DFT results

With DFT-r2SCAN, we obtain for interstitial O near the interface of SiO₂ on the polar faces of Al₀.₂₅Ga₀.₇₅N (0.5 Å into the amorphous SiO2 from interface 2, the N face, (000-1), of Al0.25Ga0.75N against SiO2, bonded to 1 Ga + 1 Si at charge +2, bonded to 1 Ga + 1 Si at charge -2) (remark: one site in one model; a metastable level in HSE06; the defect moves or rebonds away from this site; its depth differs with its charge; the same calculation in HSE06 missed its lab check) a transition level above valence band of Al0.25Ga0.75N (0/-1) of 2.89 eV. Calculations on the F-decorated V_N near the interface between Si₃N₄ and the polar Al₀.₂₅Ga₀.₇₅N surfaces (1.2 Å on the a-Si₃N₄ side of interface 1, Al₀.₂₅Ga₀.₇₅N(0001) metal face) with DFT-r2SCAN (remark: one site in one model; the same calculation in HSE06 missed its lab check) yield a transition level above valence band of Al0.25Ga0.75N (+2/0) of 1.90 eV.